PBEsol predicts that the (001) surface of LuVO4 (space group P2/c) (10.1 Å film) has a computed smallest direct gap of 2.312 eV. As measured, bulk LuVO4 (I41/amd) has a band gap of 3.8 eV (single crystal).
r2SCAN gives AlIn3N4 (space group Pm-3m) (remark: doubtful: the cell and its end members may not have kept one structure) an energy of mixing ΔE_mix (reference states: InN and AlN, both in space group Fm-3m) of 209.4 meV per atom.
r2SCAN gives a neutral missing tin atom in Ba3AlSn2O9 (space group P-3m1) (30-atom cell, from the pure elements) an energy of formation of 11.52 eV.
HSE06 predicts that the In4SnTe5 (100) surface (space group I4/mmm) (8.8 Å film) has an electronic density of states near the Fermi level (within about 0.2 eV) of 0.350 states/eV per atom.
PBEsol+SOC predicts that YCu2O4 (space group I41/a) has an electronic density of states near the Fermi level (within about 0.4 eV) of 0.395 states/eV per atom, a largest local magnetic moment (spin contribution) of 0.228 μ_B and a maximum absolute m_orb over all atomic sites of 0.009 μ_B.
PBEsol gives the (11-20) surface of TiNbCAs (space group P-6m2) (6.5 Å film) a mean NN distance of 2.203 Å, a separation of the film's two opposite outermost atomic planes of 5.421 Å and a shortest interatomic contact of 2.072 Å.
PET-OMAD-S (machine-learned potential) predicts that Ir2Rh (space group P-3m1) has an atomic volume of 13.9 Å^3/atom.
r2SCAN predicts that a neutral Al-on-P antisite in Al4PAs3 (space group Pm) (32-atom cell, from the pure elements) has an energy of formation of 4.48 eV.
HSE06 gives the CsTlTe (11-20) surface (space group P3m1) (14.9 Å film) a mean NN distance of 3.349 Å, a separation of the film's two opposite outermost atomic planes of 13.10 Å and a shortest interatomic contact of 3.107 Å.
r2SCAN+D3(BJ) predicts that the Ba2HfO4 (001) surface (space group I4/mmm) (6.7 Å film) (remark: doubtful: the cell, or its vacuum, may be too small for this result) has a CBM depth below vacuum of 0.69 eV.
rVV10 gives InBiS (space group C2/m) an atomic volume of 30.6 Å^3/atom.
HSE06 gives ordered LaAs0.8Sb0.2 (space group Immm) an electronic density of states near the Fermi level (within about 0.4 eV) of 0.072 states/eV per atom.
r2SCAN+D3(BJ) gives TiHf2TaSe8 (space group C2/m) an electronic density of states near the Fermi level (within about 0.4 eV) of 0.335 states/eV per atom.
AM05 predicts that a neutral missing oxygen atom (next to 3 Mg and 1 Sn) in Mg3CdSn2O8 (space group Imm2) (28-atom cell) has a computed largest gap near E_F of 1.302 eV and a computed energy of the lowest unoccupied state relative to the highest occupied state of 1.302 eV.
MACE-MPA-0 (machine-learned potential) gives Co3Ag (space group P-6m2) a ΔH_f of 0.25 eV atom⁻¹.
PBEsol predicts that Co5Pt4 (space group I4/mmm) has a wavenumber of the lowest-lying optical phonon at the Brillouin zone centre (negative if imaginary) of 91.23 cm⁻¹.
r2SCAN predicts that a neutral missing mercury atom in Na2HgSe2 (space group I4/mmm) (25-atom cell, from the pure elements) (remark: doubtful: it includes the strain energy of another functional's geometry) has an energy of formation of 2.72 eV.
r2SCAN gives BaAu3TlIn2 (space group Pm) (remark: doubtful: the differences between the cells may be largely numerical noise or rounding) a Voigt–Reuss–Hill shear modulus of 21.80 GPa and a VRH Young's modulus of 58.42 GPa.
optPBE-vdW predicts that Ir8NbSn15 (space group F-43m) has an electronic density of states near the Fermi level (within about 0.4 eV) of 0.420 states/eV per atom.
PBEsol predicts that Ba3Sr4 (space group I4/mmm) has an electronic density of states near the Fermi level (within about 0.2 eV) of 1.260 states/eV per atom, a Voigt–Reuss–Hill shear modulus of 6.02 GPa, a VRH Young's modulus of 15.25 GPa, a c11 of 13.19 GPa, a c12 of 9.48 GPa and a c13 of 9.83 GPa.
MS-PBEl predicts that the FrNaH2 (100) surface (space group P4/nmm) (13.5 Å film) has a computed smallest direct gap of 3.074 eV.
PBEsol gives MgNi4O8 (space group R-3m) (remark: not the ground state; doubtful: the moment doesn't fit the electron count, so bands are partly filled on this k-mesh) a computed energy of the lowest unoccupied state relative to the highest occupied state of 0.000 eV.
HSE06 gives a neutral missing aluminum atom in Li2TlAlSe4 (space group I-4) (40-atom cell) (remark: doubtful) a computed largest gap near E_F of 0.994 eV.
HSE06 gives Co substituting for Ni in Li2NiO6I (space group R3) (1 in 4) an electronic density of states near the Fermi level (within about 0.4 eV) of 0.079 states/eV per atom, a spin polarization near the Fermi level of 97.20 %, a net spin magnetic moment per cell of 9 μ_B and a largest local magnetic moment (spin contribution) of 3.316 μ_B.